Mn$_{7}$Ni (space group Pmmm, orthorhombic)
functional: PBEsol
remark: doubtful
net spin moment: 0.06 μB/atom

Pb$_{6}$Si$_{3}$C (space group R3m, rhombohedral)
functional: TPSS
average DOS within approximately ±0.2 eV of the Fermi level: 0.244 states/eV per atom

CB$_{4}$Cl$_{6}$O (space group R3m, rhombohedral), +1.5% [11-20]/[0001] shear strain
functional: LDA
strain energy per atom: 0.053 meV per atom
σ$_{shear}$: 0.059 GPa

BaPdSb$_{2}$ (space group Cmcm, orthorhombic)
functional: PET-MAD-S 1.6 (machine-learned potential)
volume: 28.4 Å3/atom